Crystal, Symmetry, Case, Method, Result, measured
cubic perovskite KMnF3, Pm-3m, spins ferromagnetic, PBE, largest atomic spin magnetic moment 4.282 Bohr magnetons, "KMnF3 (perovskite, Pm-3m): ordered moment 5.1 μB (for Mn, neutron diffraction)"
wurtzite germanium carbide, "P63mc, #186", -, PBEsol, calculated lowest direct band-gap energy E_dir 2.904 eV, -
vanadium(IV) telluride, -, freestanding sheet, PBE, ionization potential 5.11 eV, -
AuBi3, P4/mmm, -, WC, volume 30.6 A^3/atom, -
ordered Mg0.5Cd0.5Se, "I-42d, #122", -, revPBE+D3(BJ), calculated energy band gap 1.81 eV, -
W3MoO12, P4/mmm, +2% biaxial strain in the (110) plane, LDA, unit cell dimension a 7.589 Å; c-axis lattice parameter 3.862 Å; calculated density 6.272 g/cm3; nearest-neighbor distance averaged over all atoms 1.904 Å; shortest O–X distance (X in the first shell) 1.892 Å; d_max from O to its first coordination shell 1.931 Å, -
ordered W0.5Mo0.5Te2, "P21/m, #11", sheared by +1.5% between the [100] and [010] axes, PBE+D3(BJ), density of electronic states g(E) within roughly 0.4 eV on either side of the Fermi level 0.334 states/eV per atom; strain energy per atom 0.910 meV atom⁻¹; shear stress τ 0.802 GPa, -
ordered In0.5Ga0.5N, "P3m1, #156", sheared by +3.6% between the [0001] and [1-100] axes, LDA, lowest optical-branch frequency at the BZ center (negative for an imaginary mode) 105.6 cm⁻¹, -